First-principles data

cyclo[CH2CH2CH2CH2CH2CH2]* → cyclo[CH2CH2CH2CH2CH2CH]* + H* on Si-terminated C54-TiSi2(111) | harmonic transition-state theory on RPBE//rev-vdW-DF2 (remark: the reactant is unbound in this method, so this means little) | log10 kf(200 °C) in s⁻¹ -4.9 | log10 kf(300 °C) in s⁻¹ -2.0 | log10 kf(400 °C) in s⁻¹ 0.1
reaction of [Si(C6H4O2)2(OH)2]²⁻ with C6H6O2 in water to give [Si(C6H4O2)3]²⁻ plus 2 H2O, ligand, in any protonation state: catecholate | ωB97M-V/C-PCM//B3LYP-D4 with no outer waters (remark: not checked against measurements, and ωB97M-V/SMD's mean absolute error on binding constants is 8.1 log units) | base-10 logarithm of the equilibrium constant at 25 °C 10.3
gas-phase reaction SbBr3 + NH3 → SbBr2(NH2) + HBr | r2SCAN-D4//ωB97M-V (remark: not checked against measurements; the saddle lies below the separated products; the barrier from the reactants' complex may be much higher) | single-step enthalpy barrier at 298 K from separated reactants 45.1 kJ mol⁻¹
amorphous-state HfF4, reaction Hf(hfac)2* + F* + Hhfac(g) → Hf(hfac)3* + HF(g) at a top Hf atom (originally bonded to 6 F), cell area 1.39 nm² | ωB97M-V//r2SCAN+rVV10 (remark: not checked against measurements; a state may be metastable; crowded by its periodic images; includes a rearrangement of the surface; one site of one small amorphous model) | reaction energy of the ligand uptake step 0.75 eV